Computed values

When LuCuB4 (space group Cmmm) is calculated with r2SCAN meta-GGA, the G-modulus is 122 GPa and the modulus of elasticity in tension is 302 GPa.
We ran r2SCAN meta-GGA on ThB4 (space group P4/mbm) and found that its G-modulus is 186.4 GPa and its modulus of elasticity in tension is 429 GPa. In the lab, it shows a Young's modulus of 148 GPa (ThB4 type).
When MnF4 (space group I41/a) is calculated with r2SCAN+U, the G-modulus is 19 GPa and the modulus of elasticity in tension is 47 GPa.
When BeICl (space group C2/c) is calculated with r2SCAN+rVV10, the G-modulus is 8.4 GPa and the modulus of elasticity in tension is 20.5 GPa.
When CaYbF4 (space group P4/nmm) is calculated with r2SCAN meta-GGA, the G-modulus is 41 GPa and the modulus of elasticity in tension is 108 GPa.
When LiGeBr3 (space group R3c) is calculated with r2SCAN+rVV10, the G-modulus is 7.1 GPa and the modulus of elasticity in tension is 18.2 GPa.
When ordered Mg0.25Zn0.75O (space group Pm-3m) is calculated with r2SCAN meta-GGA, the G-modulus is 88 GPa and the modulus of elasticity in tension is 229 GPa.
We ran r2SCAN meta-GGA on LiTi3N4 (space group C2/m) and found that its G-modulus is 186.2 GPa.